DFT results

When N on O's site near the interface of amorphous Al2O3 on ZnO(11-20) (distance from interface 1 into the ZnO: 2.3 Å) is calculated with TASK (remark: one site in one model; the same calculation in HSE06 missed its lab check), the thermodynamic charge transition level ε(+2/0) referenced to the ZnO valence band maximum is 0.29 eV and the thermodynamic charge transition level ε(0/-1) referenced to the ZnO valence band maximum is 0.84 eV.